fluorite-type cobalt disilicide in #225 by GFN1-xTB (tight binding) → bulk modulus 174 GPa [measured: CoSi2 (Fm-3m): bulk modulus = 158 GPa (298 K, 660 A film on Si(100), from fitted C11 and C12, Brillouin scattering)]
CaCdCl4, 2D form, uniaxially strained in-plane by +3%, normal to a shortest lattice vector, remaining dimensions unchanged by DFT-PBE → electron affinity 4.05 eV
Hf3TiO8 in #215 by DFT-PBEsol → theoretical smallest direct gap 3.466 eV
InYO3 in #156 by WC → mean electron effective mass 0.30 electron masses
HfTa2NbC4 in #8, -2.25% biaxial (001) strain at constant perpendicular cell length by DFT (LDA) → theoretical band gap 0.00 eV
Co4Al13Si4 in #216 by DFT-PBE → lattice constant a 10.77 Å
Be2Mn in P63/mmc, -0.8% biaxial strain in the (0001) plane by TPSS → theoretical band gap 0.00 eV
Mg3ZnO4 in #44, under uniaxial strain of +2% in the [100] direction, other dimensions fixed by DFT-PBE → hole mass (harmonic mean over directions) 1.957 m_e, energy relative to the unstrained cell 2.311 meV/atom, uniaxial stress, positive in tension 3.482 GPa
ZrTi3O8 in #65 by r2SCAN+D3(BJ)-ATM → lowest optical phonon at the zone centre (negative if imaginary) -95.77 cm⁻¹
InGaBSb3 in #8 by MACE-MPA-0 (machine-learned potential) → formation energy 0.18 eV per atom
CuFe in #187 by DFT-PBEsol → volume 11.2 Å³ per atom
Al4SbAs3 in #215 by SCAN → volume 24.4 Å³ per atom
NbSeTe in #186, in the unit cell of MoSeTe by vdW-DF-cx → density of states within about 0.2 eV of the Fermi level 1.191 states/eV per atom
TaNb2C3 in #71, -1.2% equibiaxial strain in (100) by MACE-MPA-0 (machine-learned potential) → volume 11.2 Å³ per atom
bcc elemental iron in #229, relaxed from Fmmm by DFT-PBE → bulk modulus 192 GPa [measured: bulk modulus = 173 GPa (single crystal, from single-crystal elastic constants)]
Sn3S2Se in C2/m, -2% uniaxial strain along [001] by rev-vdW-DF2 → lattice constant a 11.65 Å, lattice constant b 4.183 Å, lattice constant c 12.24 Å, density 5.557 g/cm³, mean distance to the nearest neighbour 2.655 Å, shortest distance from Se to its first shell of neighbours 2.746 Å